Simulation summary

Calculations on H2/Al-terminated Al3Ti(110) with an H precoverage of 21.4 nm⁻² (simulation cell of 1.4 nm² in the surface plane) with rev-vdW-DF2 yield a hydrogen–hydrogen bond length in the adsorbate of 0.75 Å. Calculations on the band of the S-C stretch of CH2 bonded to C and S (one mode per cell) at the reacting site after the step EtSH → SEt* + H* (EtSH dissociates at a bond to H) on bare Mo(110) surface (lateral cell size 1.1 nm²) with PBEsol (remark: such values missed their lab check in r2SCAN+rVV10; the product may have lower forms) yield a harmonic normal-mode frequency of 609 1/cm. Calculations on Sb(Si)–P(Ge) in zincblende Si0.5Ge0.5 [F-43m] (an ordered alloy, charge +1, spin 1/2, about C3v symmetry, nucleus: Si with 4 Ge at 2.40 Å, 5.83 Å from the atom with the most spin, mean of 3 alike) with PBEsol on HSE06 geometries yield a spin-up minus spin-down electron count in the atom's Voronoi cell of 0.014 electrons. Calculations on CF4 adsorbed on bare InP(110) (coverage 0.68 per nm², intact) with HSE06-D3//r²SCAN+rVV10 (remark: the same calculation in r2SCAN+rVV10 missed its lab check) yield an adsorption energy (negative if bound) of -0.19 eV. Calculations on interstitial Ta in alpha-Al2O3 [R-3c] (charge 0, spin 1/2, about C1 symmetry, nucleus: O with 4 Al at 1.85 to 2.09 Å, 3.16 Å from the atom with the most spin) with PBEsol on HSE06 geometries yield an isotropic ¹⁷O HFCC of -25.1 MHz, an A_dip(¹⁷O) (A∥ = A_iso + 2A_dip) of -2.34 MHz, a ¹⁷O quadrupole coupling constant of 2.49 MHz and a spin-up minus spin-down electron count in the atom's Voronoi cell of 0.031 electrons. With r2SCAN, we obtain for an O atom (bonded to 1 In and 2 Ga; to 2 In and 2 Ga without the defect; 1.93 Å from the defect) at an O vacancy (charge +2; the missing O was bonded to 3 In and 1 Ga; nearest metals In at 2.4 Å, In at 2.4 Å, Ga at 2.5 Å, In at 2.6 Å and Ga at 3.1 Å) in amorphous indium-gallium oxide (1:1 In:Ga) (remark: not checked against measurements; a learned potential made the glass; includes a lasting rearrangement of the glass; without the cell's charged background, about 0.2 eV higher per unit of positive charge; with the core hole its sign may differ) an O 1s binding energy shift without final-state effects, relative to the O average in the defect-free film of 0.39 eV and an O 1s BE shift (initial state only, same atom, defective minus pristine) of -0.03 eV. Calculations on acetic acid adsorbed on α-quartz SiO2(0001) with 9.7 F per nm² (coverage 0.70 per nm², intact) with RPBE-D3//r²SCAN+rVV10 (remark: not checked against measurements) yield an adsorption energy (negative if bound) of -0.25 eV. Calculations on solid Li(C12H25Si2)(tmeda) (C12H25Si2 has SMILES C[Si](C)(C)C1=C[C-]([Si](C)(C)C)CCC1) (molecular crystal, space group Pna21, 4 formula units per primitive cell, an ordered model of a disordered crystal) with rev-vdW-DF2 (remark: this method missed its lab check on differences between like compounds; this functional's sublimation energies depend on the pseudopotentials) yield a vibrationless sublimation energy Δ_subE at 0 K of 129.1 kJ/mol, an approximate solid-to-gas enthalpy change at 298 K (static energy change − 2RT) of 124.2 kJ/mol, a cohesive energy of the crystal relative to unrelaxed molecules of 142.4 kJ/mol and a ΔE_intra (crystal conformation → relaxed gas-phase conformation) of -13.3 kJ/mol. Calculations on the O interstitial at the SiO2/Si0.75Ge0.25(001) interface (Si0.75Ge0.25 strained to Si) (d = 3.7 Å into a-SiO2 (interface 2), coordination 1 O + 1 Si for charge 0 and 2 Si for charge -2) with r2SCAN (remark: one site in one model; the defect moves or rebonds away from this site; its depth differs with its charge; the same calculation in HSE06 missed its lab check) yield an effective correlation energy U (negative for negative-U behavior), charge state -1 of 0.88 eV. With rev-vdW-DF2, we obtain for an ordered monolayer of the phosphonic acid C18H39O3P (R-PO(OH)2 → RPO3* + H2, R = octadecyl) on pristine Ni(111) (3.85 × 10¹⁴ molecules/cm², 1 per cell) (remark: this kind of calculation missed its lab check) a film thickness from the topmost atom of the uncoated substrate to the topmost atom of the monolayer, ignoring hydrogen of 18.8 Å. With r²SCAN+rVV10, we obtain for the reaction O(g) → O(surface) on O-adsorbed Ta(110) (θ = 19.6 O/nm², initially adsorbate-free surface) (lateral cell area of 0.92 nm²) (remark: this method missed its lab check; a rebuilt layer, which a real surface needn't reach) a coverage-averaged reaction energy, 0 → this coverage of -7.72 eV. With HSE06 on r²SCAN geometries, we obtain for a Ga atom (bonded to 5 O; to 4 O without the defect; 3.18 Å from the defect) at an O vacancy (charge +2; the missing O was bonded to 3 Ga; nearest metals Ga at 2.4 Å, Ga at 2.8 Å, Ga at 2.9 Å, Ga at 3.2 Å and Ga at 3.3 Å) in amorphous phase of In-Ga-Zn-O with 1:4:1 cation stoichiometry (remark: such values missed their lab check; a learned potential made the glass; includes a lasting rearrangement of the glass) a ⁷¹Ga quadrupole coupling constant (C_Q) of 17.4 MHz. Calculations on gaseous CH2CHNCCH2 (p = 10 Pa, p(N2) = 100 Pa) with unimolecular rate theory on CCSD(T)//PBE0-D3(BJ) (remark: the same calculation in ωB97M-V missed its lab check on main-group rates; faster routes may be missing) yield a common logarithm of the upper bound to the total one-step unimolecular thermal decomposition rate in s⁻¹ at 100 °C of -19.2, a common logarithm of the upper bound to the total one-step unimolecular thermal decomposition rate in s⁻¹ at 200 °C of -11.4, a common logarithm of the upper bound to the total one-step unimolecular thermal decomposition rate in s⁻¹ at 300 °C of -6.5, a common logarithm of the upper bound to the total one-step unimolecular thermal decomposition rate in s⁻¹ at 400 °C of -3.2 and a temperature giving an upper bound of 0.01 s⁻¹ on the total first-order rate constant for one-step unimolecular decomposition of 450 °C. With PBEsol on r²SCAN+rVV10 geometries, we obtain for a free-standing (111) slab of polar orthorhombic (Pca21) ZrO2 with 5 cation layers (bulk P along [001], HF surface density of 1 per 46 Å² on each of the two faces) (remark: not checked against measurements; it may have no barrier to the lower form; sensitive to the arrangement of H; only metastable) a vacuum level on the side the polarization points toward minus that on the opposite side of -1.17 eV. Calculations on the gas-phase dissociative electron attachment e⁻ + Y(OAc)3 → Y(OAc)2⁻ + OAc with B2GP-PLYP-D3(BJ)//ωB97X-D3(BJ) (remark: not checked against measurements) yield a thermochemical threshold at 0 K of 5.73 eV. Calculations on B substituting for Si at the Σ5 (210)[001] symmetric tilt grain boundary in diamond-cubic Si (charge state -1, single solute atom in a 0.99 nm² boundary cell) with r2SCAN (remark: not checked against measurements; no finite-size charge correction) yield an E_seg at the most favorable segregation site, relative to a substitutional site in bulk Si (negative if bound) of -0.16 eV. Calculations on Si(N)–Mg(Si) in beta-Si3N4 [P6_3/m] (N site surrounded by 3 Si atoms averaging 1.73 Å away, m_tot(q = 0) = 1 μB, m_tot(q = -1) = 0 μB, q = -1 not in its ground-state configuration) with HISS + one-dimensional multiphonon theory with HSE06 coupling (remark: such values missed their lab check badly, and real capture can be far faster) yield a direct MPE electron capture cross section at 300 K (initial charge 0) of 1.8e-19 cm². Calculations on the wet-etch step in which aqueous HF2⁻ breaks the Si-Ge bond of the SiGe cluster model SiH2(OH)-Ge(SiH3)3 (extra explicit waters: 3, etchant: 1 M, mechanism: associative) with B3LYP-D4/C-PCM (remark: this method missed its lab check; rough, as its top isn't a saddle; ωB97M-V's barriers for Ge and SiGe are far above those from measured etch rates) yield a Gibbs free energy increase at 25 °C between the two points that define the ωB97M-V barrier of 57.7 kJ/mol. With r²SCAN on HSE06 geometries, we obtain for V(O)–Al(Ti) in tetragonal SrTiO3 [I4/mcm] (charge +2, spin 1/2, on the O site with 4 Sr and 2 Ti at a mean 2.49 Å, about C1 symmetry, nucleus: Sr with 11 O at 2.63 to 2.88 Å, 2.78 Å from the atom with the most spin, mean of 2 alike) (remark: some of the distortion may be the host's own) an electric quadrupole coupling constant of strontium-87 of 16.5 MHz and a spin-up minus spin-down electron count in the atom's Voronoi cell of 0.000 electrons. With RPBE on rescaled PBEsol geometries, we obtain for the [1-12] step on the (110) surface of Rh [Fm-3m] (no reconstruction, monolayer-high) (remark: not checked against measurements; not converged with the slab's thickness or the k-mesh; not resolved from the numerical error) an A in the step energy per length β(w) = β0 + A/w² (w = terrace width) of 142 meV Å. Calculations on Si(Al)–Ge(Al) in wurtzite AlN [P6_3mc] (charge +1, spin 1/2, about Cs symmetry, nucleus: Si with 4 N at 1.72 to 1.80 Å, part of the defect, 3.22 Å from the atom with the most spin) with PBEsol on HSE06 geometries (remark: this charge is never the stable one; the isotropic part lacks core polarization) yield a ²⁹Si isotropic hyperfine coupling constant of -4.40 MHz and an A_dip(²⁹Si) (A∥ = A_iso + 2A_dip) of -3.14 MHz. Calculations on an O atom (bonded to 3 In and 1 Ga; to 2 In and 1 Ga without the defect; 2.56 Å from the defect) at an O vacancy holding one H (charge +1; as H on metal; the missing O was bonded to 3 In and 1 Ga; nearest metals Ga at 2.0 Å, In at 2.1 Å, In at 2.2 Å, In at 2.4 Å and In at 3.6 Å) in amorphous In-Ga oxide (In:Ga = 3:1) with HSE06 on r²SCAN geometries (remark: such values missed their lab check; a learned potential made the glass) yield a ¹⁷O quadrupole coupling constant (C_Q) of 2.96 MHz. With PBEsol, we obtain for the band of the antisymmetric deformation of CH3 bonded to N (2 modes per cell) at the reacting site after the step NMe2* → NMe* + CH3* (earlier: NMe2 is adsorbed alone) on bare Ru(0001) surface (lateral cell size 1.0 nm²) (remark: such values missed their lab check in r2SCAN+rVV10; the product may have lower forms) a harmonic band position averaged over modes with intensities as weights of 1385 1/cm. Calculations on W(Al) in Ni2Al3 [P-3m1] (lowest-energy inequivalent site, rich limits bounded by the elemental phases or spontaneous vacancy formation, competing compounds not considered) with optB86b-vdW on r²SCAN geometries (remark: not checked against measurements) yield a W impurity formation energy in the Ni-rich limit, referenced to bulk W of 1.50 eV and a W impurity formation energy in the Al-rich limit, referenced to bulk W of 2.53 eV. With r²SCAN+rVV10 with HSE06 band edges, we obtain for P(Sb) in ordered Ga0.5Al0.5Sb [P-4m2] (ordered phase of the alloy) a sole stable charge state of 0.00 e. Calculations on the reaction Ti(CH3)Cl3(g) + Si2Cl6(g) + 5 H2(g) → TiSi2(s) + CH4(g) + 9 HCl(g) with optB88-vdW//rev-vdW-DF2 (remark: this method missed its lab check, putting depositions too far uphill) yield a ΔE_elec of reaction of 6.39 eV, a reaction Gibbs energy at 200 °C with all gaseous species at partial pressures of 1 bar of 4.50 eV, a reaction Gibbs energy at 300 °C with all gaseous species at partial pressures of 1 bar of 4.09 eV and a reaction Gibbs energy at 400 °C with all gaseous species at partial pressures of 1 bar of 3.69 eV. Calculations on a free-standing (101) film of 6 cation layers cut from anatase (I41/amd) TiO2 (2×1 cell, bare, doped with 1 Ca for Ti and 1 O vacancy per 39 Å² cell, dopants in the outermost cation layer) with r²SCAN+rVV10 (remark: not checked against measurements) yield a mean change on doping in the bond vectors of cation layer 1, counted from the face near the dopants of 0.49 Å, a mean change on doping in the bond vectors of cation layer 2, counted from the face near the dopants of 0.12 Å, a mean change on doping in the bond vectors of cation layer 3, counted from the face near the dopants of 0.05 Å, a mean change on doping in the bond vectors of cation layer 4, counted from the face near the dopants of 0.02 Å, a mean change on doping in the bond vectors of cation layer 5, counted from the face near the dopants of 0.01 Å and a mean change on doping in the bond vectors of cation layer 6, counted from the face near the dopants of 0.01 Å. Calculations on Mo/Al(100), single adatom at a close-packed step with RPBE (remark: the same calculation in r2SCAN+rVV10 missed its lab check on metal adatoms; a lower site may have been missed; the adatom is metastable, as it's lower once it enters or rearranges the surface; functionals disagree on its spin) yield an adatom adsorption energy at the lower step edge, referenced to the isolated atom (negative if bound) of -3.831 eV. Calculations on the (0001) surface of MoC [P-6m2] (WC-type structure, 16.9 Å slab, relaxed in the 1×1 cell, cut between atomic planes 1.41 Å apart, with Mo outermost on one side and C on the other, on the side cut with C outermost, for the Mo atom 1.07 Å below the outermost atom) with r2SCAN yield an out-of-plane displacement Δz from the bulk site (positive outward) of 0.06 Å, an in-plane displacement from the bulk position of 0.00 Å, a net Bader charge of 1.42 e and a d_min(Mo-C) of 1.995 Å. With HSE06 ΔSCF on r²SCAN geometries, we obtain for V(B)–Mg(B) in h-BN (at the measured lattice, charge -2, atom: Mg with 4 N at 1.89 to 2.47 Å, part of the defect) (remark: such values missed their lab check, which had only other elements; the frozen core may make Mg's shifts 10 to 20% too large) a Mg 2p core-level binding energy shift relative to substitutional Mg on the B site in charge state -1 of 0.06 eV. Calculations on Mn(Mg) in rutile MgF2 with HSE06 yield a minimum Mn–F interatomic distance in charge state +2 of 1.81 Å, a Mn displacement from the ideal lattice site, charge state +2 of 0.00 Å, a minimum Mn–F interatomic distance in charge state +1 of 1.83 Å, a Mn displacement from the ideal lattice site, charge state +1 of 0.00 Å, a minimum Mn–F interatomic distance in charge state 0 of 2.06 Å and a Mn displacement from the ideal lattice site, charge state 0 of 0.00 Å. With r2SCAN, we obtain for Te-doped AlAs (F-43m, 6.25% of As sites substituted, 1.4×10²¹ cm⁻³) (periodically repeated neutral dopants, lattice constants fixed at the undoped r2SCAN values) (remark: the same calculation in HSE06 missed its lab check) a spin-orbit correction to the optical effective mass m*_opt in a rigid-band model of the pristine host at equal electron density of 0.0 %.